First-principles data

formula, symmetry, theory, valence-band separation E_v1 − E_v2 [eV]
O3 Tl1 Y1, #148, DFT-r2SCAN, 0.00
Cl1 Cs1 F4, #140, DFT-r2SCAN, 0.00
C18H12N2S2, #5, r²SCAN+rVV10, 0.09
ordered CuIn0.5Al0.5Se2, #82, DFT-r2SCAN, 0.00